According to rev-vdW-DF2, the band of the Hf-O stretch of OH bonded to Hf (mixed with the bend of OH bonded to Hf; the 2nd highest in wavenumber of 3 such; one mode per cell) at the reacting site before the step Hf-O-H* + GaMe3 → Hf-O-GaMe2* + CH4 (earlier: HfCl4 binds at O-H and loses Cl as HCl, then H2O replaces the grafted group's Cl with OH, releasing HCl (three times)) on hydroxylated (101) face of α-cristobalite SiO$_{2}$ with 4.9 OH nm⁻² present as single silanols (slab model with a cell area of 1.6 nm²) has a mean length of the stretching bonds of 1.998 Å.

According to DFT (PBEsol), the band of the C-H stretch of CH3 bonded to Si (the lower in wavenumber of 2 such; one mode per cell) at the reacting site after the step SiMe3* → SiMe2* + Me* (earlier: SiMe3(NMe2) dissociates at its bond to NMe2) on clean (0001) surface of ruthenium (slab model with a cell area of 1.0 nm²) (remark: the product may have lower forms) has a mean length of the stretching bonds of 1.140 Å.

According to r2SCAN+rVV10, the band of the C-C stretch of CH bonded to two C and Ru (mixed with the bend of CH bonded to two C and Ru; the 2nd highest in wavenumber of 3 such; one mode per cell) at the reacting site after the step Si-H* + Ru(EtCp)(dmpd) → Si-Ru(EtCp)* + Hdmpd (dmpd = 2,4-dimethylpentadienyl) on Si(100)-(2×1)-H phase with all dimers doubly occupied as H–Si–Si–H (slab model with a cell area of 1.2 nm²) (remark: the product may have lower forms) has a mean length of the stretching bonds of 1.420 Å, a Cartesian force constant between the bond's two atoms (along the bond) of 29.6 eV/Å² and a share of the named motion in the band of 49 %.

According to r2SCAN+rVV10, the band of the antisymmetric N-H stretch of weakly hydrogen-bonded NH2 bonded to Si (one mode per cell) at the reacting site after the step N-H* + N-Hf(NH2)3* → (N)2Hf(NH2)2* + NH3 (earlier: HfCl4 binds at N-H and loses Cl as HCl, then NH3 replaces the grafted group's Cl with NH2, releasing HCl (three times)) on β-Si$_{3}$N$_{4}$(0001) surface terminated with 6.0 NH$_{2}$ and 6.0 NH per nm² (slab model with a cell area of 1.5 nm²) (remark: the product may have lower forms) has a mean length of the stretching bonds of 1.010 Å, a Cartesian force constant between the bond's two atoms (along the bond) of 42.3 eV/Å² and a hydrogen-bond length from H to N of 2.33 Å.

According to rev-vdW-DF2, the band of the symmetric Mo-C stretch of C bonded to three Mo, O and Ru (mixed with the antisymmetric Ru-C stretch of C bonded to three Mo, O and Ru; the lower in wavenumber of 2 such; one mode per cell) at the reacting site after the step Ru(dmbd)(CO)3 → Ru(dmbd)(CO)2* + CO* (dmbd = 2,3-dimethylbutadiene) on clean (110) surface of molybdenum (slab model with a cell area of 1.1 nm²) (remark: the product may have lower forms) has a mean length of the stretching bonds of 2.215 Å.

At the rev-vdW-DF2 level, the band of the N-C stretch of CH3 bonded to N (mixed with the rock of CH3 bonded to N; N-C stretch of CH2 bonded to C and N; the 2nd highest in wavenumber of 3 such; one mode per cell) at the reacting site after the step Hf(NEtMe)4 → Hf(NEtMe)3* + NEtMe* on unpassivated Ge(100) reconstructed into asymmetric dimers with p(2×2) periodicity (slab model with a cell area of 1.3 nm²) (remark: the product may have lower forms) shows a mean length of the stretching bonds of 1.457 Å.

According to r2SCAN+rVV10, the band of the O-H stretch of hydrogen-bonded OH bonded to two Zr (2 modes per cell) at the reacting site before the step O-H* + HfCl4 → O-HfCl3* + HCl on hydroxylated monoclinic ZrO2(001), with 7.5 bridging OH per nm² (1.1 nm² cell) has a mean length of the stretching bonds of 0.976 Å, a Cartesian force constant between the bond's two atoms (along the bond) of 42.8 eV/Å² and a hydrogen-bond length from H to O of 2.06 Å.

According to rev-vdW-DF2, the band of the antisymmetric Ru-O stretch of O bonded to Ir and Ru (one mode per cell) at the reacting site after the step RuO4 → RuO3* + O* on clean (111) surface of iridium (slab model with a cell area of 1.0 nm²) (remark: the product may have lower forms) has a mean length of the stretching bonds of 1.823 Å.

At the DFT (PBEsol) level, the band of the O-H stretch of weakly hydrogen-bonded OH bonded to Al (one mode per cell) at the reacting site after the step O-H* + HfCl4 → O-HfCl3* + HCl on hydroxylated (1$\bar{1}$02) surface of α-Al$_{2}$O$_{3}$ at OH coverages of 4.1 nm⁻² (terminal) and 4.1 nm⁻² (bridging) (slab model with a cell area of 1.2 nm²) (remark: the product may have lower forms) shows a mean length of the stretching bonds of 0.972 Å.

At the DFT (PBEsol) level, the band of the symmetric Si-Cl stretch of Cl bonded to Si (mixed with the Hf-O stretch of O bonded to three Hf and Si; skeletal bend at Si bonded to two Cl, two O and Si; the lower in wavenumber of 2 such; one mode per cell) at the reacting site after the step O-H* + Si2Cl6 → O-Si(SiCl3)Cl2* + HCl (SiCl3 = trichlorosilyl) on hydroxylated monoclinic HfO2(-111), with 2.3 terminal OH and 2.3 bridging OH per nm² (1.3 nm² cell) (remark: the product may have lower forms) shows a mean length of the stretching bonds of 2.057 Å.

According to rev-vdW-DF2, the band of the O-H stretch of hydrogen-bonded OH bonded to Ga and In (one mode per cell) at the reacting site after the step O-GaMe2* + H2O → O-GaMe(OH)* + CH4 (earlier: GaMe3 binds at O-H and loses Me as CH4) on amorphous InGaZnO$_{4}$ slab bearing 6.9 OH per square nanometer of surface (slab model with a cell area of 1.2 nm²) (remark: one small patch, and a learned potential made the glass; the product may have lower forms) has a mean length of the stretching bonds of 0.992 Å.